First-principles data

Rh$_{8}$La$_{3}$Li (R3m, no. 160) was studied in DFT-r2SCAN, where its formation energy per atom equals -0.6 eV per atom. Within r²SCAN+U, FeRuB$_{2}$O$_{6}$ (R$\bar{3}$, no. 148) is found to have a crystal density of 4.99 g cm⁻³. LaHfO (Pbcm) was studied in DFT-r2SCAN, where its volume equals 19 Å^3/atom. VCoY$_{2}$N$_{4}$ (C2/m, no. 12) was studied in DFT-r2SCAN, where its crystal density equals 6.08 g cm⁻³, its E$_{compound}$ − E$_{competing}$ phases equals 18 meV atom⁻¹, its E$_{coh}$ per atom equals 5.91 eV per atom and its DOS at E$_{F}$ equals 0.09 per eV per atom. Within DFT-r2SCAN, CuRh$_{2}$Mo (Pmc2$_{1}$, no. 26) is found to have a volume of 14 Å^3/atom. RuWO6 (P2) was studied in r²SCAN+rVV10, where its formation energy per atom equals -1.6 eV per atom. Within DFT-r2SCAN, CuCaN (P4$_{2}$/mmc, no. 131) is found to have a total magnetic moment per atom of 0.0 Bohr magnetons per atom. Within r²SCAN+U, RuScNi$_{2}$Ba$_{4}$O$_{12}$ (R3m, no. 160) is found to have a G-modulus of 59 GPa and a modulus of elasticity of 152 GPa. Within r²SCAN+rVV10, Ru2VO7 (Cc) is found to have a total magnetic moment per atom of 0.0 Bohr magnetons per atom. Within DFT-r2SCAN, the Ta$_{2}$Os$_{2}$Ir$_{4}$GaCu$_{3}$S$_{16}$ (001) surface (I$\bar{4}$2m, no. 121) (remark: may be polar) is found to have a surface formation energy of 0.7 J m-2. In$_{4}$C$_{4}$PH$_{12}$ClF$_{12}$ (F$\bar{4}$3m, no. 216) was studied in DFT-r2SCAN, where its formation energy per atom equals -1.4 eV per atom. Mn$_{2}$Nb$_{3}$C (P4$_{1}$32, no. 213) was studied in DFT-r2SCAN, where its largest atom-resolved magnetic moment equals 3.61 μ_B, its saturation magnetisation μ_0M_s equals 0.00 T, its absolute DOS spin polarization at E$_{F}$ equals 0.00 % and its ferromagnetic stabilization energy relative to the lowest competing magnetic order equals -142 meV per magnetic atom.